Relaxed structures from a DFT study of these cases:
- Si on Ga's site with added H near the interface of Al2O3 on GaN(0001)
- Si on Ga's site near the interface of Al2O3 on GaN(0001)

They can include metastable forms and reference structures, such as a clean host or a free molecule. Learned potentials proposed many of the starting structures, and made any amorphous part.

A periodic cell (Al52Ga74H5N75O79Si, charge +1, net moment 1 μB), relaxed in HSE06:
286
Lattice="11.4785 0 0 -0.4415 11.47 0 -0.3313 -0.3754 23.6772" pbc="T T T"
N 7.859 5.5 0.05
N 0.793 10.09 0.044
N 8.74 2.46 0.122
N 2.523 4.007 0.084
N 10.953 4.788 0.134
N 6.537 0.175 0.244
N 0.335 1.692 0.203
N 4.745 6.269 0.177
N 6.961 8.558 0.159
N 3.902 9.366 0.189
N 1.682 7.064 0.261
N 10.042 7.834 0.296
N 9.153 10.892 0.286
Ga 5.157 1.487 0.675
Ga 2.158 2.197 0.705
Ga 7.352 3.741 0.675
Ga 2.545 10.63 0.738
Ga 10.474 3.012 0.775
Ga 4.31 4.471 0.751
Ga 1.223 5.246 0.805
Ga 9.574 6.007 0.805
Ga 6.554 6.753 0.772
Ga 3.478 7.577 0.822
Ga 0.339 8.358 0.831
Ga 5.665 9.83 0.828
Ga 10.963 11.341 0.795
Ga 8.299 0.733 0.854
Ga 8.683 9.086 0.885
N 5.182 1.445 2.674
N 2.111 2.205 2.685
N 10.502 2.975 2.732
N 7.395 3.732 2.683
N 4.305 4.494 2.719
N 6.529 6.79 2.737
N 2.541 10.627 2.71
N 10.95 11.379 2.742
N 8.288 0.694 2.785
N 1.226 5.27 2.753
N 9.612 6.02 2.763
N 3.433 7.567 2.766
N 0.351 8.332 2.771
N 8.723 9.093 2.816
N 5.645 9.858 2.77
Ga 3.431 0.938 3.342
Ga 5.639 3.219 3.332
Ga 6.507 0.189 3.366
Ga 0.351 1.699 3.359
Ga 8.725 2.489 3.37
Ga 2.548 3.983 3.358
Ga 10.94 4.753 3.388
Ga 7.839 5.502 3.36
Ga 4.762 6.276 3.355
Ga 1.668 7.05 3.397
Ga 10.059 7.807 3.393
Ga 6.953 8.57 3.402
Ga 3.867 9.361 3.37
Ga 0.794 10.115 3.378
Ga 9.178 10.887 3.396
N 6.519 0.183 5.322
N 3.419 0.929 5.319
N 0.345 1.683 5.331
N 8.74 2.471 5.332
N 5.641 3.223 5.3
N 2.536 3.992 5.321
N 10.942 4.746 5.349
N 7.85 5.519 5.319
N 4.757 6.292 5.314
N 3.858 9.361 5.335
N 0.783 10.108 5.325
N 1.654 7.056 5.36
N 10.071 7.814 5.359
N 6.961 8.589 5.35
N 9.188 10.881 5.357
Ga 5.186 1.447 5.945
Ga 4.314 4.501 5.922
Ga 6.528 6.795 5.948
Ga 3.433 7.565 5.948
Ga 8.289 0.684 5.958
Ga 2.103 2.211 5.962
Ga 10.507 2.96 5.978
Ga 7.406 3.739 5.951
Ga 1.22 5.267 5.986
Ga 9.613 6.024 5.965
Ga 0.347 8.346 5.983
Ga 8.737 9.09 5.968
Ga 5.631 9.873 5.953
Ga 2.527 10.622 5.955
Ga -0.523 11.371 5.97
N 8.311 0.661 7.916
N 5.16 1.432 7.897
N 2.097 2.224 7.919
N 10.531 2.929 7.946
N 7.417 3.738 7.904
N 4.313 4.511 7.869
N 9.628 6.039 7.92
N 6.54 6.814 7.894
N 3.425 7.571 7.899
N 8.752 9.086 7.921
N 5.604 9.887 7.905
N 1.207 5.297 7.963
N 0.383 8.477 7.994
N 2.402 10.57 7.953
N -0.436 11.26 7.975
Ga 8.74 2.451 8.543
Ga 5.63 3.231 8.502
Ga 2.569 4.002 8.539
Ga 4.771 6.295 8.489
Ga 6.959 8.616 8.514
Ga 3.85 9.347 8.54
Ga 6.514 0.199 8.556
Ga 3.401 0.941 8.58
Ga 0.371 1.658 8.634
Ga 10.906 4.744 8.583
Ga 7.848 5.534 8.556
Ga 1.683 7.084 8.584
Ga 10.06 7.812 8.59
Si 0.794 10.113 8.602
Ga 9.189 10.856 8.578
H 1.656 0.375 9.534
N 5.629 3.259 10.426
N 4.778 6.322 10.41
N 6.979 8.675 10.443
N 0.796 10.011 10.411
N 6.492 0.251 10.499
N 3.412 0.935 10.544
N 8.738 2.46 10.476
N 2.597 3.983 10.498
N 7.812 5.54 10.516
N 10.063 7.759 10.533
N 3.848 9.376 10.47
N 9.217 10.883 10.514
N 0.333 1.647 10.643
N 10.872 4.751 10.554
N 1.696 7.036 10.556
Ga 7.389 3.726 11.048
Ga 1.22 5.218 11.008
Ga 4.377 4.559 11.075
Ga 6.507 6.875 11.071
Ga 3.493 7.587 11.088
Ga 8.759 9.11 11.096
Ga 5.628 9.93 11.07
Ga 8.283 0.678 11.17
Ga 5.169 1.529 11.172
Ga 2.127 2.23 11.214
Ga 10.46 2.945 11.159
Ga 0.325 8.215 11.241
Ga 2.551 10.613 11.186
Ga 9.527 6.023 11.279
Ga -0.524 11.273 11.274
H 8.338 0.614 12.706
O 1.097 5.03 12.833
O 6.578 7.405 12.827
O 4.793 1.931 12.938
O 7.31 3.367 12.865
O 4.762 4.777 12.92
O 3.882 7.519 12.882
O 9.073 8.954 12.913
O 5.304 10.018 12.874
O 1.842 2.464 13.039
O -0.214 10.657 13.025
O 10.391 3.014 13.084
O 9.03 6.139 13.132
O 0.23 7.841 13.137
O 2.535 10.816 13.054
Al 8.132 7.674 13.666
Al 5.6 3.301 13.75
Al 0.511 3.593 13.797
Al 5.287 8.41 13.81
Al 8.713 2.913 13.893
Al 4.039 6.085 13.912
Al 0.844 6.375 13.941
Al 4.134 10.928 13.952
Al 10.566 9.181 14.066
Al 1.124 11.111 14.286
Al 2.848 2.381 14.519
O 8.661 1.335 14.74
O -0.279 5.229 14.828
O 2.439 6.197 14.751
O 6.967 8.637 14.844
Al 9.342 5.747 14.918
O 5.549 0.478 15.01
O 4.128 3.567 14.997
O 4.24 9.443 14.972
O 0.421 0.765 15.147
O 5.085 6.885 15.052
O 9.65 7.633 15.093
O 3.074 0.705 15.168
O 6.67 2.981 15.216
O 8.972 4.034 15.178
O 0.695 9.602 15.212
O 9.447 10.254 15.186
O 1.367 3.121 15.35
Al 10.147 0.507 15.362
Al 7.037 1.177 15.588
O 7.526 5.957 15.652
Al 7.973 9.648 15.926
Al 6.503 7.338 16.121
Al 7.464 4.232 16.287
Al 4.526 0.837 16.502
Al 2.431 6.495 16.5
O 7.279 11.104 16.549
Al 0.631 1.976 16.63
Al -0.155 5.085 16.637
Al 4.343 3.951 16.725
Al 4.072 9.166 16.662
O 10.34 1.462 16.82
O 2.593 8.22 16.832
O 9.73 5.833 16.948
O 0.747 6.531 16.864
Al 0.967 9.069 16.876
Al 9.612 7.614 17.028
O 7.969 8.285 17.068
O 6.165 1.438 17.202
O 3.818 2.353 17.276
O 5.328 8.062 17.349
O 5.92 4.516 17.363
O 3.224 5.208 17.403
O 10.755 8.91 17.43
O 0.011 3.57 17.501
O 3.985 10.758 17.464
O 8.513 3.827 17.766
Al 9.568 2.464 18.019
Al 7.161 0.363 18.073
O 1.514 1.387 18.105
O 1.542 9.843 18.461
O 8.509 1.187 18.746
Al 9.059 5.36 18.697
Al 3.296 2.319 18.967
O 9.69 7.215 18.991
Al 5.066 7.686 19.065
Al 10.276 9.323 19.113
Al 1.535 -0.026 19.196
Al 5.887 4.641 19.192
O 5.913 10.801 19.25
O -0.631 11.034 19.309
Al 0.31 3.482 19.383
O 2.135 3.676 19.353
O 10.708 4.967 19.438
Al 2.926 5.322 19.376
O 4.644 6.016 19.411
O 3.74 8.819 19.425
O 8.685 10.125 19.375
Al 4.095 10.657 19.363
O 10.568 2.207 19.493
O 1.666 6.645 19.451
O 3.389 0.603 19.6
Al 1.934 8.449 19.648
Al 9.865 0.514 19.687
O 4.803 3.278 19.669
O 7.531 5.201 19.705
Al -0.206 6.671 19.816
O 6.487 8.106 19.946
Al 7.113 9.693 19.876
O 0.103 8.504 20.079
O 1.58 -0.285 21.135
O 0.534 3.637 21.312
O 3.045 5.138 21.303
O 3.973 10.624 21.326
O 9.318 0.638 21.417
O 6.73 2.104 21.357
O 5.8 4.778 21.539
O 2.031 8.649 21.47
O 3.403 2.287 21.555
Al 5.234 2.949 21.555
O 8.961 3.862 21.593
O 10.77 6.319 21.556
O 7.24 9.759 21.645
Al 3.16 0.458 21.674
Al 7.597 5.131 21.65
O 8.013 6.921 21.732
O 4.824 7.644 21.751
O 10.028 9.264 21.754
Al 0.473 9.594 21.767
Al 8.342 2.14 21.91
Al 2.234 3.646 21.865
Al 10.605 4.523 21.926
Al 6.625 8.071 21.893
Al 4.474 5.898 21.99
Al 3.656 9.005 22.007
Al 9.621 7.528 22.145
Al 8.764 10.48 22.14
H 6.242 -0.232 22.902
H -0.018 1.299 22.861
H 1.35 6.715 22.92
N 3.09 0.516 23.657
N 5.257 2.868 23.662

A periodic cell (Al52Ga74H5N75O79Si), relaxed in HSE06:
286
Lattice="11.4785 0 0 -0.4415 11.47 0 -0.3313 -0.3754 23.6772" pbc="T T T"
N 7.863 5.502 0.047
N 0.792 10.092 0.036
N 8.741 2.462 0.117
N 2.524 4.01 0.084
N 10.955 4.791 0.132
N 6.537 0.177 0.235
N 0.335 1.694 0.195
N 4.747 6.27 0.173
N 6.962 8.557 0.154
N 3.904 9.367 0.186
N 1.683 7.066 0.255
N 10.044 7.835 0.289
N 9.153 10.892 0.28
Ga 5.158 1.488 0.675
Ga 2.158 2.199 0.706
Ga 7.354 3.743 0.679
Ga 2.546 10.632 0.737
Ga 10.475 3.014 0.776
Ga 4.311 4.473 0.754
Ga 1.224 5.25 0.81
Ga 9.577 6.01 0.81
Ga 6.555 6.754 0.774
Ga 3.479 7.577 0.822
Ga 0.34 8.359 0.83
Ga 5.668 9.832 0.825
Ga 10.963 11.343 0.792
Ga 8.298 0.735 0.851
Ga 8.686 9.085 0.884
N 5.183 1.448 2.666
N 2.111 2.209 2.677
N 10.502 2.98 2.726
N 7.396 3.735 2.68
N 4.307 4.494 2.716
N 6.53 6.79 2.734
N 2.543 10.628 2.701
N 10.949 11.381 2.733
N 8.285 0.699 2.776
N 1.226 5.275 2.753
N 9.615 6.025 2.763
N 3.433 7.566 2.76
N 0.353 8.335 2.763
N 8.725 9.091 2.808
N 5.65 9.86 2.761
Ga 3.431 0.941 3.342
Ga 5.64 3.22 3.338
Ga 6.505 0.191 3.368
Ga 0.351 1.702 3.359
Ga 8.727 2.49 3.375
Ga 2.547 3.986 3.363
Ga 10.942 4.755 3.397
Ga 7.842 5.505 3.367
Ga 4.762 6.277 3.359
Ga 1.667 7.058 3.409
Ga 10.066 7.812 3.405
Ga 6.956 8.571 3.404
Ga 3.871 9.36 3.365
Ga 0.795 10.118 3.378
Ga 9.173 10.887 3.389
N 6.513 0.185 5.317
N 3.42 0.933 5.304
N 0.343 1.688 5.317
N 8.742 2.474 5.331
N 5.643 3.224 5.3
N 2.535 3.998 5.318
N 7.855 5.522 5.32
N 4.758 6.29 5.312
N 6.963 8.587 5.346
N 3.87 9.354 5.315
N 0.784 10.118 5.31
N 9.171 10.88 5.333
N 10.944 4.75 5.35
N 1.651 7.069 5.366
N 10.082 7.823 5.364
Ga 4.314 4.5 5.928
Ga 2.538 10.617 5.946
Ga 8.284 0.685 5.959
Ga 5.178 1.446 5.958
Ga 2.101 2.211 5.966
Ga 10.513 2.96 5.993
Ga 7.408 3.74 5.958
Ga 1.221 5.277 5.996
Ga 9.62 6.033 5.976
Ga 6.529 6.795 5.952
Ga 3.434 7.567 5.953
Ga 0.356 8.377 6.031
Ga 8.739 9.092 5.972
Ga 5.633 9.872 5.955
Ga 10.939 11.371 5.958
N 8.294 0.667 7.912
N 5.148 1.433 7.904
N 2.098 2.235 7.908
N 7.419 3.741 7.907
N 4.315 4.509 7.871
N 9.637 6.051 7.926
N 6.539 6.809 7.895
N 3.431 7.562 7.9
N 8.744 9.078 7.919
N 5.617 9.883 7.903
N 2.468 10.55 7.897
N -0.516 11.268 7.908
N 10.541 2.928 7.953
N 1.209 5.314 7.967
N 0.4 8.543 8.024
Ga 8.749 2.451 8.541
Ga 5.627 3.222 8.506
Ga 2.563 4.001 8.533
Ga 4.769 6.289 8.491
Ga 6.963 8.61 8.515
Ga 3.857 9.343 8.529
Ga 6.502 0.204 8.556
Ga 3.36 0.911 8.6
Ga 0.395 1.601 8.649
Ga 10.911 4.742 8.582
Ga 7.857 5.538 8.556
Ga 1.669 7.124 8.587
Ga 10.095 7.84 8.591
Ga 9.176 10.856 8.56
Si 0.836 10.305 8.676
H 1.611 0.25 9.301
N 5.631 3.257 10.433
N 4.778 6.317 10.414
N 6.98 8.669 10.446
N 6.497 0.249 10.504
N 8.735 2.46 10.476
N 2.595 3.971 10.496
N 7.811 5.536 10.517
N 10.059 7.75 10.538
N 3.844 9.376 10.469
N 0.789 9.961 10.492
N 9.223 10.879 10.506
N 3.434 0.933 10.563
N 10.87 4.747 10.557
N 1.699 7.021 10.563
N 0.319 1.649 10.658
Ga 7.389 3.722 11.047
Ga 1.222 5.208 11.001
Ga 4.371 4.553 11.07
Ga 6.507 6.871 11.067
Ga 3.488 7.586 11.084
Ga 8.767 9.109 11.087
Ga 5.623 9.928 11.059
Ga 8.292 0.672 11.161
Ga 5.164 1.525 11.18
Ga 2.121 2.206 11.197
Ga 10.463 2.938 11.153
Ga 0.328 8.209 11.243
Ga 2.532 10.619 11.187
Ga 9.528 6.02 11.268
Ga -0.505 11.267 11.272
H 8.354 0.623 12.7
O 1.098 5.025 12.835
O 6.578 7.396 12.83
O 7.315 3.376 12.873
O 4.758 4.776 12.92
O 3.88 7.513 12.884
O 9.072 8.959 12.915
O 5.314 10.005 12.873
O 4.803 1.936 12.956
O 1.847 2.46 13.039
O 10.39 3.015 13.092
O 9.027 6.139 13.133
O -0.228 10.676 13.053
O 2.543 10.825 13.074
O 0.222 7.841 13.156
Al 5.604 3.311 13.749
Al 8.135 7.675 13.657
Al 0.517 3.58 13.785
Al 5.288 8.395 13.802
Al 8.72 2.912 13.89
Al 4.031 6.079 13.913
Al 0.837 6.371 13.937
Al 4.149 10.909 13.941
Al 10.569 9.191 14.056
Al 1.125 11.124 14.288
Al 2.854 2.391 14.515
O 8.655 1.337 14.747
O -0.29 5.238 14.83
O 2.43 6.199 14.757
O 6.966 8.628 14.846
Al 9.336 5.745 14.911
O 5.541 0.465 15.014
O 4.124 3.584 15.004
O 4.243 9.429 14.971
O 5.082 6.874 15.055
O 9.642 7.628 15.1
O 3.059 0.731 15.199
O 0.417 0.775 15.152
O 6.66 2.981 15.226
O 8.97 4.03 15.184
O 0.704 9.62 15.225
O 9.447 10.249 15.196
Al 10.144 0.504 15.358
O 1.362 3.132 15.352
Al 7.027 1.175 15.585
O 7.523 5.949 15.662
Al 7.971 9.642 15.927
Al 6.5 7.332 16.118
Al 7.464 4.227 16.292
Al 4.51 0.836 16.498
Al 2.421 6.488 16.506
O 7.272 11.097 16.547
Al 0.63 1.969 16.624
Al -0.166 5.068 16.631
Al 4.347 3.954 16.73
Al 4.066 9.159 16.659
O 10.336 1.443 16.828
O 2.582 8.216 16.84
O 0.749 6.493 16.9
Al 0.97 9.093 16.883
O 9.726 5.83 16.959
Al 9.613 7.612 17.02
O 7.968 8.284 17.075
O 6.156 1.432 17.202
O 3.821 2.358 17.288
O 5.325 8.057 17.349
O 5.923 4.514 17.374
O 3.233 5.212 17.413
O 10.763 8.901 17.435
O -0.013 3.554 17.503
O 3.977 10.752 17.461
O 8.512 3.821 17.773
Al 9.575 2.462 18.017
Al 7.159 0.361 18.068
O 1.505 1.388 18.109
O 1.547 9.852 18.469
O 8.505 1.186 18.745
Al 9.061 5.358 18.698
Al 3.304 2.324 18.976
O 9.693 7.22 19.001
Al 5.066 7.684 19.064
Al 10.271 9.309 19.117
Al 1.529 -0.022 19.201
Al 5.891 4.642 19.2
O 5.909 10.799 19.246
O 2.133 3.677 19.35
O -0.634 11.024 19.313
Al 0.309 3.474 19.383
O 10.709 4.963 19.442
Al 2.929 5.321 19.375
O 4.647 6.016 19.419
O 3.741 8.818 19.424
O 8.681 10.123 19.369
Al 4.09 10.656 19.357
O 10.566 2.201 19.5
O 1.673 6.645 19.463
O 3.39 0.605 19.6
Al 1.937 8.45 19.65
Al 9.861 0.508 19.682
O 4.804 3.281 19.677
O 7.535 5.203 19.709
Al -0.2 6.668 19.813
O 6.488 8.104 19.943
Al 7.11 9.692 19.872
O 0.108 8.502 20.08
O 1.579 -0.28 21.135
O 0.536 3.634 21.312
O 3.048 5.136 21.303
O 3.973 10.625 21.322
O 9.314 0.635 21.413
O 6.732 2.107 21.353
O 5.804 4.78 21.538
O 2.034 8.655 21.469
O 3.402 2.288 21.552
Al 5.237 2.951 21.563
O 8.964 3.862 21.591
O 10.775 6.318 21.554
O 7.238 9.759 21.64
Al 3.16 0.459 21.675
Al 7.601 5.132 21.655
O 8.015 6.923 21.729
O 4.825 7.645 21.747
O 10.026 9.264 21.744
Al 0.474 9.596 21.765
Al 8.344 2.141 21.908
Al 2.234 3.647 21.87
Al 10.608 4.524 21.926
Al 6.627 8.071 21.893
Al 4.476 5.899 21.988
Al 3.658 9.007 22.007
Al 9.624 7.527 22.141
Al 8.762 10.479 22.138
H 6.241 -0.229 22.893
H -0.017 1.303 22.854
H 1.35 6.714 22.914
N 3.091 0.517 23.652
N 5.258 2.871 23.657

A periodic cell (Al52Ga74H5N75O79Si), relaxed in HSE06:
286
Lattice="11.4785 0 0 -0.4415 11.47 0 -0.3313 -0.3754 23.6772" pbc="T T T"
N 7.87 5.497 0.048
N 0.803 10.082 0.041
N 8.747 2.454 0.114
N 2.532 4.009 0.085
N 10.964 4.785 0.134
N 6.543 0.166 0.241
N 0.348 1.688 0.191
N 4.752 6.266 0.182
N 6.963 8.552 0.157
N 3.909 9.361 0.202
N 1.689 7.061 0.277
N 10.057 7.824 0.292
N 9.162 10.882 0.278
Ga 5.168 1.48 0.689
Ga 2.174 2.194 0.701
Ga 7.361 3.737 0.68
Ga 8.306 0.726 0.849
Ga 10.483 3.006 0.772
Ga 4.318 4.467 0.761
Ga 1.23 5.241 0.823
Ga 9.586 5.999 0.817
Ga 6.562 6.747 0.782
Ga 3.485 7.573 0.841
Ga 5.672 9.826 0.845
Ga 2.549 10.626 0.757
Ga 10.973 11.336 0.791
Ga 0.347 8.358 0.851
Ga 8.69 9.072 0.879
N 5.197 1.437 2.681
N 2.143 2.206 2.662
N 10.509 2.969 2.714
N 7.397 3.731 2.674
N 4.314 4.492 2.723
N 6.533 6.782 2.741
N 2.538 10.623 2.725
N 10.955 11.376 2.724
N 8.295 0.687 2.768
N 1.229 5.264 2.766
N 9.622 6.006 2.769
N 3.437 7.566 2.781
N 0.355 8.337 2.788
N 8.723 9.065 2.795
N 5.648 9.855 2.783
Ga 0.378 1.701 3.332
Ga 5.648 3.214 3.343
Ga 6.529 0.186 3.394
Ga 3.444 0.934 3.357
Ga 8.732 2.481 3.366
Ga 2.556 3.978 3.37
Ga 10.943 4.729 3.418
Ga 7.846 5.494 3.371
Ga 4.767 6.272 3.369
Ga 1.668 7.048 3.416
Ga 10.062 7.795 3.405
Ga 6.957 8.563 3.413
Ga 3.866 9.364 3.394
Ga 0.782 10.129 3.422
Ga 9.18 10.864 3.374
N 0.437 1.717 5.249
N 6.555 0.184 5.344
N 3.448 0.923 5.331
N 8.72 2.486 5.302
N 5.642 3.222 5.308
N 2.554 4.003 5.332
N 7.851 5.518 5.327
N 4.758 6.292 5.326
N 9.162 10.795 5.287
N 10.94 4.705 5.372
N 1.649 7.058 5.376
N 10.075 7.785 5.368
N 6.948 8.574 5.358
N 3.849 9.369 5.358
N 0.743 10.146 5.367
Ga 4.323 4.501 5.935
Ga 11.297 0.008 6.028
Ga 8.383 0.68 5.998
Ga 5.215 1.434 5.958
Ga 2.132 2.211 5.958
Ga 10.512 2.851 6.02
Ga 7.412 3.732 5.951
Ga 1.21 5.255 5.994
Ga 9.626 5.994 5.976
Ga 6.53 6.788 5.959
Ga 3.431 7.566 5.959
Ga 0.34 8.366 5.99
Ga 8.735 9.064 5.961
Ga 5.638 9.883 5.966
Ga 2.5 10.631 5.98
H 10.171 1.112 6.76
N 5.153 1.428 7.913
N 2.09 2.2 7.934
N 7.422 3.731 7.913
N 4.318 4.504 7.883
N 9.63 6.046 7.936
N 6.547 6.811 7.908
N 3.432 7.567 7.912
N 8.761 9.096 7.924
N 5.603 9.88 7.921
N 8.265 0.644 7.975
N 10.547 2.987 8.011
N 1.22 5.293 7.975
N 0.395 8.451 8.012
N 2.402 10.571 7.999
N -0.37 11.229 8.087
Ga 8.755 2.439 8.548
Ga 5.637 3.221 8.511
Ga 2.568 3.985 8.541
Ga 4.777 6.29 8.497
Ga 6.97 8.62 8.519
Ga 6.496 0.193 8.588
Ga 3.398 0.935 8.591
Ga 0.353 1.65 8.636
Ga 10.916 4.769 8.611
Ga 7.855 5.526 8.562
Ga 1.696 7.068 8.592
Ga 10.06 7.816 8.595
Ga 3.856 9.343 8.554
Si 0.811 10.066 8.633
Ga 9.21 10.874 8.585
N 5.632 3.25 10.443
N 4.785 6.317 10.42
N 0.823 10.009 10.433
N 6.474 0.25 10.54
N 3.397 0.926 10.541
N 8.745 2.456 10.493
N 2.602 3.977 10.504
N 7.82 5.534 10.528
N 10.073 7.762 10.544
N 6.987 8.671 10.454
N 3.857 9.368 10.488
N 9.219 10.882 10.534
N 0.347 1.63 10.633
N 10.883 4.758 10.588
N 1.706 7.03 10.57
Ga 1.232 5.214 11.022
Ga 10.478 2.933 11.15
Ga 7.395 3.717 11.054
Ga 4.38 4.554 11.078
Ga 6.515 6.87 11.073
Ga 3.5 7.581 11.1
Ga 8.768 9.111 11.101
Ga 5.633 9.922 11.085
Ga 8.28 0.675 11.179
Ga 5.139 1.526 11.19
Ga 2.121 2.216 11.196
Ga 0.34 8.222 11.243
Ga 2.555 10.612 11.186
Ga 9.536 6.023 11.287
Ga -0.506 11.267 11.258
H 8.333 0.619 12.718
O 6.582 7.394 12.835
O 7.314 3.358 12.878
O 4.773 4.782 12.925
O 1.129 5.016 12.853
O 3.883 7.508 12.898
O 9.078 8.946 12.924
O 5.313 9.998 12.894
O 4.745 1.965 12.963
O 1.848 2.442 13.029
O -0.204 10.646 13.026
O 10.409 3.002 13.089
O 9.034 6.134 13.144
O 0.238 7.833 13.147
O 2.55 10.81 13.063
Al 8.137 7.665 13.668
Al 5.61 3.315 13.758
Al 0.537 3.568 13.794
Al 5.293 8.39 13.818
Al 8.733 2.905 13.887
Al 4.04 6.073 13.927
Al 0.852 6.365 13.947
Al 4.14 10.899 13.966
Al 10.576 9.175 14.062
Al 1.132 11.106 14.278
Al 2.9 2.369 14.477
O 8.672 1.334 14.751
O -0.273 5.228 14.837
O 2.44 6.199 14.771
Al 9.35 5.74 14.923
O 6.975 8.623 14.853
O 5.56 0.469 15.005
O 4.139 3.587 15.005
O 4.247 9.423 14.989
O 0.432 0.759 15.139
O 5.093 6.87 15.063
O 9.661 7.627 15.105
O 3.091 0.703 15.176
O 6.668 2.975 15.229
O 8.977 4.026 15.179
O 0.71 9.603 15.22
O 9.459 10.247 15.19
O 1.401 3.106 15.341
Al 10.16 0.5 15.36
Al 7.045 1.171 15.588
O 7.533 5.947 15.662
Al 7.986 9.636 15.929
Al 6.512 7.327 16.128
Al 7.473 4.222 16.293
Al 4.532 0.831 16.502
Al 2.429 6.486 16.519
O 7.287 11.091 16.547
Al 0.658 1.965 16.617
Al -0.154 5.072 16.642
Al 4.354 3.949 16.733
Al 4.076 9.154 16.678
O 10.363 1.445 16.822
O 2.593 8.212 16.847
O 0.751 6.508 16.899
Al 0.977 9.081 16.884
O 9.733 5.825 16.954
Al 9.626 7.608 17.032
O 7.98 8.278 17.076
O 6.174 1.424 17.203
O 3.836 2.349 17.285
O 5.932 4.51 17.375
O 3.238 5.205 17.416
O 5.338 8.052 17.357
O 10.768 8.906 17.436
O 0.018 3.552 17.494
O 3.994 10.752 17.467
O 8.527 3.815 17.769
Al 9.592 2.456 18.011
Al 7.175 0.353 18.071
O 1.527 1.376 18.102
O 1.555 9.845 18.468
O 8.525 1.18 18.737
Al 9.07 5.352 18.699
Al 3.315 2.315 18.975
O 9.704 7.212 18.994
Al 5.077 7.678 19.073
Al 10.286 9.312 19.122
Al 1.546 -0.028 19.202
Al 5.9 4.636 19.204
O 2.146 3.669 19.35
O 5.925 10.794 19.25
O -0.62 11.025 19.317
Al 0.324 3.474 19.381
O 10.725 4.962 19.425
Al 2.941 5.313 19.382
O 4.657 6.01 19.417
O 3.751 8.815 19.419
O 8.694 10.118 19.369
Al 4.106 10.652 19.367
O 10.582 2.199 19.493
O 1.686 6.639 19.46
O 3.403 0.599 19.603
Al 9.875 0.508 19.684
O 4.811 3.275 19.677
O 7.545 5.197 19.709
Al 1.949 8.444 19.651
Al -0.189 6.663 19.812
O 6.499 8.098 19.948
Al 7.124 9.684 19.876
O 0.12 8.495 20.077
O 1.593 -0.29 21.137
O 6.74 2.106 21.349
O 0.545 3.635 21.309
O 3.059 5.13 21.305
O 3.984 10.615 21.327
O 9.324 0.631 21.411
O 5.811 4.777 21.54
O 10.782 6.31 21.549
O 2.046 8.646 21.471
O 3.409 2.282 21.556
Al 5.244 2.946 21.57
O 8.975 3.858 21.59
O 7.251 9.753 21.642
Al 3.172 0.451 21.684
Al 7.61 5.128 21.662
O 8.025 6.92 21.732
O 4.83 7.641 21.749
O 10.039 9.257 21.742
Al 0.487 9.589 21.773
Al 8.351 2.137 21.909
Al 2.243 3.643 21.873
Al 10.618 4.518 21.933
Al 6.634 8.067 21.899
Al 4.483 5.895 21.999
Al 3.666 9.001 22.024
Al 9.636 7.52 22.145
Al 8.775 10.474 22.138
H -0.003 1.295 22.849
H 6.239 -0.246 22.9
H 1.355 6.712 22.936
N 3.104 0.506 23.657
N 5.264 2.863 23.66
